According to DFT (PBEsol), SnGeSTe (Cm) has a lowest optical-branch frequency at the BZ center (negative for an imaginary mode) of 22.80 cm^-1.
At the r2SCAN meta-GGA level, ZnY2GeO6 (R-3) shows a lowest optical-branch frequency at the BZ center (negative for an imaginary mode) of 77.65 cm^-1.
According to DFT (PBEsol), LaCuO3 (R-3c) ((10-10) biaxial strain, ε = -0.5%) has a lowest optical-branch frequency at the BZ center (negative for an imaginary mode) of 56.73 cm^-1.
At the rVV10 level, ordered ReS0.5Te1.5 (P-3m1) shows a lowest optical-branch frequency at the BZ center (negative for an imaginary mode) of 12.03 cm^-1.
According to HSE06 hybrid DFT, MnPd2In (Fm-3m) ((001) biaxial strain, ε = -0.75%) has a lowest optical-branch frequency at the BZ center (negative for an imaginary mode) of 102.4 cm^-1.
According to MACE-MPA-0 (machine-learned potential), Ti2TaAl5 (Pmmm) has a lowest optical-branch frequency at the BZ center (negative for an imaginary mode) of 124.7 cm^-1.
At the SevenNet-0 (machine-learned potential) level, Ca5MgS6 (C2/m) shows a lowest optical-branch frequency at the BZ center (negative for an imaginary mode) of 104.4 cm^-1.
At the r2SCAN meta-GGA level, Hf2ScN (P63/mmc) (+2.4% uniaxial strain along [11-20], other dimensions held) shows a lowest optical-branch frequency at the BZ center (negative for an imaginary mode) of 39.38 cm^-1.
At the DFT (PBEsol) level, TaIrNi (P63/mmc) shows a lowest optical-branch frequency at the BZ center (negative for an imaginary mode) of 67.26 cm^-1, a phonon-limited basal-plane resistivity at 300 K of 29.67 μΩ cm, a c-axis ρ_e-ph at 300 K of 15.69 μΩ cm, a λ_e-ph of 0.186 and an electron mean free path λ (300 K) of 14.38 nm.
At the r2SCAN meta-GGA level, Rb2GeSeTe (P21/m) shows a lowest optical-branch frequency at the BZ center (negative for an imaginary mode) of 25.13 cm^-1.
According to PET-OMat-S (machine-learned potential), LiScSn2O6 (R3) (+2.4% strain applied along the [0001] axis) has a lowest optical-branch frequency at the BZ center (negative for an imaginary mode) of 136.8 cm^-1.
At the DFT (PBEsol) level, Li2TlGaTe4 (I-4) shows a lowest optical-branch frequency at the BZ center (negative for an imaginary mode) of 34.72 cm^-1.